Formula & Case & Theory & ΔE_mix vs. isostructural 2D GeTe and 2D GeS [meV per atom] \\
\hline
Ge₂TeS & 2D slab & PW91 & 21.26 \\